compound  case  method  remark  ¹⁷O quadrupole coupling constant (C_Q) [MHz]
amorphous InGaZnO4 of low density (4.75 g/cm³)  O atom (bonded to 2 Ga and 1 Zn; 2.70 Å from the defect) at interstitial H (charge -1; as H on metal; nearest metals In at 1.7 Å, Zn at 2.8 Å, Ga at 3.6 Å and Ga at 3.8 Å)  HSE06 on r²SCAN geometries  such values missed their lab check; a learned potential made the glass; usually not the lowest form at this charge  6.07
a-In–Ga–Zn–O with cation ratio In:Ga:Zn = 2:1:1  O atom (bonded to 2 In, 1 Ga and 1 Zn; 3.26 Å from the defect) at interstitial H (charge -1; as H on metal; nearest metals Zn at 1.7 Å, In at 1.9 Å, In at 2.6 Å, Zn at 2.7 Å and In at 3.0 Å)  LAK on r²SCAN geometries  such values missed their lab check; a learned potential made the glass; usually not the lowest form at this charge; the sign means little, as η is near 1  0.69
a-In–Ga–Zn–O with cation ratio In:Ga:Zn = 4:1:1  O atom (bonded to 1 In, 1 Ga and 1 Zn at 1.83 to 2.10 Å), defect-free, melt-quenched sample 3  HSE06 on r²SCAN geometries  such values missed their lab check; a learned potential made the glass  4.97